DFT results

[r2SCAN] (100)-oriented tetragonal Sr4Ca3Mg surface (P4/mmm), terminated by 4 Sr over Ca3Mg: work function = 2.64 eV
[r2SCAN] (10-10)-oriented hexagonal Sc3Ni2RhSn3 surface (P-62m), terminated by Sn over Ni: work function = 4.51 eV